Task: estimate the hybrid DFT (HSE06) result for Co_Ni (6-fold site) in Ni7Ti4Ge6 (Im-3m) (1 out of 14) (remark: doubtful: it includes the strain energy of another functional's geometry).
Answer: substitution energy 0.5 eV